NaSbF6 (R-3) by r²SCAN → Fröhlich coupling α of the electrons 4.38, binding of the electrons' large polaron 207.3 meV, mean energy of the longitudinal polar phonons 44 meV, electronic permittivity behind the polarons 1.86, static permittivity behind the polarons 3.6